With TM, we obtain for a film, in (101) orientation, of calcium chloride (CaCl₂) (about 14 Å thick, with I for the outermost Cl) an electron affinity χ of 2.51 eV.

With DFT-PBEsol, we obtain for the S_Te× defect in ordered CuS₀.₅Te₀.₅ (space group I4̄2d) (32-atom cell, from the pure elements) a ΔEf of -0.32 eV.